Calculations on Rb2LaBiTeS3 in Pm with HSE06 yield an enthalpy of mixing ΔH_mix from the P2/m end members Rb2LaBiTe4 and Rb2LaBiS4 of 10.84 meV per atom.
With vdW-DF3-opt2, we obtain for Y2CoRu3P4 in C222 a calculated energy gap of 0.00 eV.
With HSE06, we obtain for MnSi2 in No. 181 (remark: doubtful: the run may have ended in a false, metastable or unconverged electronic or spin state) a net magnetization of 0.33 Bohr magnetons per atom.
Calculations on CaMg3Se4 in No. 221 with PBEsol yield a relative permittivity ε_r (electronic contribution, averaged over directions) of 6.664, an average lattice thermal conductivity at 300 K of 6.935 W/(m K), a mean phonon thermal conductivity κ_ph at 300 K, excluding phonon-isotope scattering of 7.030 W/(m K), a polarization-averaged long-wavelength refractive index of 2.581 and a signed birefringence (n_ε − n_ω) of 0.000.
With r²SCAN, we obtain for Cs3Rb2AgSb2 in R-3m a CBM effective mass of 0.21 m_e.
Calculations on BeZnS2 in No. 115 with r²SCAN yield a CBM effective mass of 0.41 m_e.
With PET-OMAD-S (machine-learned potential), we obtain for V3Mo2Rh in No. 123 a K_0 of 221 GPa.
Calculations on Fe2Zn2OTe3 in C222 with r²SCAN (remark: doubtful: it relaxed to a cell whose proportions differ from the given one's by over 8%) yield a largest atomic spin magnetic moment of 3.248 μ_B.